Calculated properties

| formula | symmetry | case | functional | calculated widest gap in the density of states around EF [eV] | calculated energy of the lowest unoccupied state relative to the highest occupied state [eV] |
|---|---|---|---|---|---|
| monoclinic Ba2SiS4 (barium thiosilicate) | P2_1/m | neutral Ba vacancy (8-fold site), 28 atoms/cell | r2SCAN+rVV10 | 3.360 | 0.000 |